Simulation summary

[DD-RSH-CAM] cubic La2O3 (Ia-3, #206), F_i defect: distance from the F atom to its nearest neighbour, La (charge -1) = 2.47 Å